Relaxed structures from a DFT study of N on O's site next to Si on Y's site in Y2O3 (Ia-3)

They can include metastable forms, forms that only their symmetry keeps from distorting, and reference structures, such as a clean host or a free molecule. Many lattices were held, and may come from another functional. Learned potentials proposed many of the starting structures, and made any amorphous part.

A supercell with the defect (1 N, 47 O, 1 Si and 31 Y atoms, charge +4), relaxed in r2SCAN:
80
Lattice="0 10.6089 0 0 0 -10.6089 -10.6089 0 0" pbc="T T T"
Y -5.329 0.026 -10.6
Y -7.932 2.966 -10.606
Y -10.55 5.26 -10.596
Y -5.266 5.279 -10.587
Y -2.689 7.652 -10.586
Y -0.08 0.118 -10.537
Y -7.774 8.2 -10.456
O -1.489 9.253 -9.582
O -6.812 1.365 -9.55
O -3.79 3.935 -9.541
O -9.09 6.663 -9.543
O -9.213 9.533 -9.293
O -1.064 1.511 -9.24
O -9.544 3.802 -9.248
O -1.364 6.371 -9.211
O -4.242 6.833 -9.203
O -6.305 9.102 -9.163
O -3.947 1.044 -9.133
O -6.667 4.255 -9.116
Y -5.301 2.655 -8.279
Y -10.601 7.956 -8.33
Y -7.612 0.009 -7.962
Y -8.262 5.294 -7.958
Y -2.982 5.317 -7.969
Y -2.362 10.606 -7.971
Y -0.005 2.685 -7.66
Y -5.281 7.946 -7.557
O -9.242 1.059 -6.862
O -1.362 4.288 -6.811
O -6.692 6.376 -6.756
O -3.921 9.545 -6.756
O -6.336 1.463 -6.674
O -4.266 3.84 -6.674
O -1.04 9.142 -6.68
O -9.575 6.797 -6.642
O -1.52 1.401 -6.388
O -9.115 3.932 -6.355
O -3.742 6.68 -6.275
O -6.88 9.243 -6.253
Y -0.017 0.127 -5.446
Y -10.604 5.224 -5.394
Y -5.28 -0.001 -5.286
Y -7.924 2.334 -5.332
Y -2.685 2.993 -5.32
Y -5.319 5.301 -5.289
Y -7.96 7.602 -5.309
Y -2.633 8.298 -5.331
O -3.782 1.36 -4.236
O -6.817 3.939 -4.243
O -1.324 6.786 -4.098
O -9.366 9.212 -4.121
O -9.552 1.506 -3.983
O -1.062 3.845 -3.951
O -6.425 6.806 -3.905
O -4.139 9.104 -3.903
O -6.685 1.036 -3.799
O -3.94 4.254 -3.799
O -1.067 9.572 -3.658
O -9.402 6.477 -3.572
N -10.441 9.017 -3.117
Y -5.307 2.648 -2.991
Si -0.138 7.236 -3.044
Y -8.278 0.095 -2.699
Y -3.002 0.027 -2.581
Y -2.378 5.205 -2.634
Y -7.582 5.272 -2.583
Y -0.005 2.653 -2.345
Y -5.303 7.951 -2.313
O -0.719 6.871 -1.571
O -1.382 1.071 -1.484
O -9.221 4.213 -1.509
O -3.847 6.382 -1.48
O -6.858 9.491 -1.468
O -4.269 1.478 -1.382
O -6.329 3.806 -1.369
O -9.123 1.296 -1.073
O -1.503 3.964 -1.055
O -6.726 6.648 -1.018
O -3.873 9.244 -1.027
Y -2.689 2.338 0.001

A supercell with the defect (1 N, 47 O, 1 Si and 31 Y atoms, charge +4), relaxed in HSE06:
80
Lattice="0 10.6089 0 0 0 -10.6089 -10.6089 0 0" pbc="T T T"
Y -5.328 0.029 -10.595
Y -2.69 2.337 -10.605
Y -7.933 2.97 -10.602
Y -10.546 5.261 -10.599
Y -5.268 5.278 -10.587
Y -2.7 7.653 -10.578
Y -0.086 0.125 -10.527
Y -7.769 8.203 -10.452
O -1.491 9.256 -9.578
O -6.808 1.366 -9.547
O -3.796 3.934 -9.541
O -9.089 6.664 -9.543
O -9.217 9.529 -9.298
O -1.068 1.514 -9.234
O -9.545 3.805 -9.247
O -1.366 6.375 -9.22
O -4.244 6.831 -9.204
O -6.31 9.104 -9.158
O -3.946 1.046 -9.132
O -6.669 4.254 -9.118
Y -5.302 2.656 -8.279
Y -10.603 7.956 -8.337
Y -7.608 0.012 -7.959
Y -2.361 0 -7.966
Y -8.266 5.293 -7.96
Y -2.984 5.314 -7.971
Y -0.003 2.685 -7.657
Y -5.281 7.946 -7.556
O -9.24 1.06 -6.86
O -1.363 4.283 -6.813
O -6.689 6.375 -6.753
O -3.923 9.546 -6.753
O -6.339 1.462 -6.672
O -4.261 3.841 -6.673
O -1.043 9.148 -6.683
O -9.571 6.791 -6.647
O -1.515 1.4 -6.383
O -9.118 3.931 -6.356
O -3.743 6.683 -6.288
O -6.877 9.24 -6.255
Y -0.015 0.132 -5.449
Y -10.606 5.219 -5.4
Y -5.281 0 -5.284
Y -7.923 2.336 -5.329
Y -2.685 2.993 -5.318
Y -5.314 5.3 -5.287
Y -7.954 7.595 -5.318
Y -2.637 8.301 -5.339
O -3.787 1.361 -4.234
O -6.809 3.939 -4.242
O -1.327 6.78 -4.107
O -9.376 9.222 -4.106
O -9.546 1.511 -3.981
O -1.063 3.845 -3.95
O -6.423 6.804 -3.906
O -4.132 9.106 -3.903
O -6.686 1.038 -3.796
O -3.936 4.253 -3.798
O -1.047 9.571 -3.67
O -9.404 6.467 -3.588
Si -0.137 7.229 -3.057
N -10.443 9.007 -3.143
Y -5.304 2.648 -2.991
Y -8.279 0.106 -2.697
Y -3.006 0.028 -2.577
Y -2.372 5.201 -2.631
Y -7.576 5.27 -2.581
Y -0.005 2.654 -2.339
Y -5.304 7.951 -2.31
O -0.713 6.854 -1.588
O -1.385 1.07 -1.476
O -9.217 4.212 -1.504
O -3.842 6.383 -1.477
O -6.869 9.491 -1.465
O -4.266 1.473 -1.38
O -6.333 3.808 -1.369
O -9.132 1.298 -1.072
O -1.499 3.961 -1.056
O -6.719 6.651 -1.019
O -3.883 9.244 -1.029

A supercell with the defect (1 N, 47 O, 1 Si and 31 Y atoms, charge +4), relaxed in PBEsol:
80
Lattice="0 10.6089 0 0 0 -10.6089 -10.6089 0 0" pbc="T T T"
Y -5.325 0.029 -10.598
Y -2.69 2.334 -10.606
Y -7.931 2.973 -10.603
Y -10.548 5.26 -10.594
Y -5.269 5.279 -10.588
Y -2.699 7.648 -10.577
Y -0.083 0.124 -10.528
Y -7.766 8.207 -10.449
O -1.486 9.255 -9.576
O -6.802 1.369 -9.545
O -3.799 3.934 -9.537
O -9.095 6.665 -9.539
O -9.211 9.53 -9.294
O -1.067 1.509 -9.235
O -9.541 3.809 -9.244
O -1.368 6.376 -9.214
O -4.244 6.828 -9.203
O -6.305 9.11 -9.161
O -3.944 1.048 -9.137
O -6.67 4.253 -9.123
Y -5.301 2.656 -8.283
Y -10.601 7.957 -8.337
Y -7.604 0.013 -7.96
Y -8.27 5.294 -7.959
Y -2.989 5.315 -7.969
Y -2.356 10.607 -7.969
Y -0.003 2.686 -7.654
Y -5.283 7.947 -7.553
O -9.237 1.065 -6.856
O -1.367 4.281 -6.808
O -6.692 6.376 -6.752
O -3.922 9.546 -6.754
O -6.339 1.459 -6.673
O -4.261 3.845 -6.674
O -1.044 9.151 -6.684
O -9.572 6.786 -6.648
O -1.511 1.403 -6.39
O -9.123 3.928 -6.358
O -3.753 6.687 -6.289
O -6.87 9.237 -6.261
Y -0.014 0.133 -5.451
Y -10.607 5.218 -5.399
Y -5.281 -0.001 -5.285
Y -7.923 2.332 -5.328
Y -2.685 2.996 -5.318
Y -5.316 5.301 -5.288
Y -7.954 7.593 -5.317
Y -2.64 8.303 -5.34
O -3.795 1.365 -4.233
O -6.804 3.935 -4.24
O -1.34 6.773 -4.114
O -9.366 9.221 -4.115
O -9.546 1.506 -3.981
O -1.067 3.843 -3.948
O -6.425 6.798 -3.905
O -4.132 9.113 -3.904
O -6.689 1.04 -3.803
O -3.936 4.252 -3.804
O -1.059 9.577 -3.667
O -9.394 6.462 -3.595
Si -0.14 7.225 -3.055
N -10.444 9.019 -3.13
Y -5.305 2.649 -2.996
Y -8.281 0.102 -2.697
Y -3.007 0.031 -2.579
Y -2.372 5.2 -2.63
Y -7.575 5.27 -2.582
Y -0.004 2.654 -2.336
Y -5.303 7.952 -2.308
O -0.724 6.842 -1.575
O -1.385 1.075 -1.472
O -9.217 4.21 -1.499
O -3.847 6.385 -1.473
O -6.855 9.49 -1.46
O -4.264 1.473 -1.382
O -6.332 3.812 -1.37
O -9.13 1.301 -1.073
O -1.496 3.959 -1.054
O -6.721 6.651 -1.021
O -3.878 9.244 -1.031

A supercell with the defect (1 N, 47 O, 1 Si and 31 Y atoms, charge +4), relaxed in RPBE:
80
Lattice="0 10.6089 0 0 0 -10.6089 -10.6089 0 0" pbc="T T T"
Y -5.328 0.023 -10.602
Y -7.934 2.963 -10.605
Y -10.549 5.258 -10.591
Y -5.27 5.279 -10.587
Y -2.687 7.649 -10.588
Y -0.083 0.111 -10.547
Y -7.783 8.204 -10.467
O -6.816 1.36 -9.554
O -1.495 9.251 -9.587
O -3.786 3.936 -9.545
O -9.087 6.661 -9.546
O -9.219 9.534 -9.295
O -1.056 1.513 -9.247
O -9.547 3.795 -9.248
O -1.363 6.365 -9.198
O -4.246 6.838 -9.207
O -6.308 9.091 -9.171
O -3.948 1.035 -9.128
O -6.666 4.259 -9.11
Y -5.301 2.652 -8.28
Y -10.601 7.955 -8.33
Y -7.616 0.005 -7.966
Y -8.263 5.295 -7.958
Y -2.981 5.316 -7.97
Y -2.36 10.601 -7.974
Y -0.005 2.684 -7.66
Y -5.282 7.944 -7.563
O -9.245 1.053 -6.871
O -1.36 4.291 -6.815
O -6.689 6.373 -6.763
O -3.924 9.546 -6.766
O -6.332 1.466 -6.674
O -4.27 3.83 -6.67
O -1.033 9.134 -6.675
O -9.581 6.804 -6.637
O -1.526 1.395 -6.385
O -9.111 3.935 -6.348
O -3.733 6.675 -6.274
O -6.892 9.248 -6.251
Y -0.015 0.129 -5.447
Y -10.604 5.223 -5.391
Y -7.921 2.334 -5.332
Y -2.686 2.99 -5.32
Y -5.319 5.301 -5.29
Y -7.959 7.603 -5.309
Y -2.634 8.295 -5.334
Y -5.28 10.606 -5.289
O -3.778 1.356 -4.242
O -6.82 3.94 -4.248
O -1.336 6.787 -4.087
O -9.347 9.219 -4.115
O -9.552 1.52 -3.988
O -1.061 3.837 -3.952
O -6.419 6.811 -3.91
O -4.138 9.096 -3.907
O -6.679 1.031 -3.794
O -3.942 4.258 -3.793
O -9.396 6.469 -3.561
O -1.062 9.588 -3.64
N -10.429 9.038 -3.093
Y -5.306 2.647 -2.992
Si -0.136 7.245 -3.027
Y -8.274 0.099 -2.695
Y -3.002 0.027 -2.582
Y -2.381 5.203 -2.633
Y -7.582 5.269 -2.583
Y -0.004 2.654 -2.347
Y -5.304 7.951 -2.317
O -1.382 1.073 -1.492
O -9.223 4.213 -1.512
O -3.853 6.381 -1.488
O -0.713 6.901 -1.536
O -6.857 9.489 -1.48
O -4.273 1.481 -1.381
O -6.326 3.797 -1.367
O -9.117 1.291 -1.065
O -1.51 3.971 -1.047
O -6.738 6.644 -1.017
O -3.865 9.245 -1.025
Y -2.688 2.337 0
